Calculated properties

hexagonal Zr₂NiZn₃ (No. 194); BEEF-vdW; density of states within about 0.4 eV of the Fermi level: 0.909 states/eV per atom
hexagonal La₂CuZnSi₂ (No. 187); TM; density of states within about 0.4 eV of the Fermi level: 0.675 states/eV per atom
trigonal Ti₂CN (No. 156), neutral N-site vacancy (V(N)) (site 3 of 3), simulation box of 48 atoms; hybrid DFT (HSE06); density of states within about 0.4 eV of the Fermi level: 0.237 states/eV per atom
LaMnGe (P4/nmm), neutral Mn vacancy, 24-atom cell; HSEsol (remark: doubtful: the result may owe much to the strain of another method's geometry); density of states within about 0.4 eV of the Fermi level: 0.551 states/eV per atom; spin polarisation near the Fermi level: -20.68 %
Ta3Pd (Pm-3n), neutral C interstitial, 32-atom cell; DFT (r2SCAN); density of states within about 0.4 eV of the Fermi level: 0.858 states/eV per atom
tetragonal Cu₈P (No. 139), neutral Cu-site vacancy (V(Cu)) (next to 11 Cu and 1 P), simulation box of 27 atoms; DFT-LDA; density of states within about 0.4 eV of the Fermi level: 0.331 states/eV per atom
hexagonal Cu₃Sn (No. 194), substitutional Sc impurity at the Sn site (Sc(Sn)), 1 of 6 replaced; DFT (PBEsol); density of states within about 0.4 eV of the Fermi level: 0.314 states/eV per atom
cubic Ni₆In₂N (No. 225), substitutional Ge impurity at the In site (Ge(In)), 1 of 8 replaced; DFT (r2SCAN); density of states within about 0.4 eV of the Fermi level: 0.589 states/eV per atom
Hf2V2SiGe (Cmcm); DFT (r2SCAN); density of states within about 0.4 eV of the Fermi level: 0.519 states/eV per atom; energy of mixing from HfVGe and HfVSi in the I4/mmm structure: 0.719 meV/atom
tetragonal NiCu₂Si (No. 119), neutral Cu-on-Ni antisite defect (Cu(Ni)), simulation box of 32 atoms; r2SCAN-L; density of states within about 0.4 eV of the Fermi level: 0.397 states/eV per atom
trigonal Ni₃Ga₂Al (No. 164), substitutional Si impurity at the Ga site (Si(Ga)), 1 of 12 replaced; DFT (r2SCAN); density of states within about 0.4 eV of the Fermi level: 0.403 states/eV per atom
Y3Pt12Ga (P4/mmm), neutral Pt vacancy (site 3 of 5), 32-atom cell; DFT (r2SCAN); density of states within about 0.4 eV of the Fermi level: 0.597 states/eV per atom
tetragonal V₃Mn₂Fe (No. 123), substitutional Cr impurity at the Mn site (Cr(Mn)), 1 of 8 replaced; DFT (r2SCAN) (remark: doubtful: the average over energy may be far from the value at the Fermi level itself, and can even change the other way); density of states within about 0.4 eV of the Fermi level: 0.518 states/eV per atom
tetragonal Sc₂RhIn₈ (No. 123), neutral In-site vacancy (V(In)) (site 1 of 3), simulation box of 33 atoms; BLYP; density of states within about 0.4 eV of the Fermi level: 0.403 states/eV per atom
B2 YIn (Pm-3m); rMS-RPBEl; density of states within about 0.4 eV of the Fermi level: 0.583 states/eV per atom
hexagonal CaAg₆Ga₄ (No. 187), substitutional Zn impurity at the Ga site (Zn(Ga)) (10-fold site), doped with 12.5% zinc; PBEsol+D3(BJ); density of states within about 0.4 eV of the Fermi level: 0.352 states/eV per atom